Computed values

Formula	Method	Remark	Log10 of the holes per cm³	Log10 of the compensating charge per cm³	Log10 of the solubility per cm³	Supersaturation [eV]
4H-SiC crystal grown in hydrogen (10^−1 bar, 1800 °C, anion share 1) with Al incorporated at 10^17.7 cm⁻³	VASP (PBEsol with hybrid band edges)	hydrogen from H2 or its compound with the anion, whichever gives it the lower chemical potential	15.69	13.77	19.81	-1.46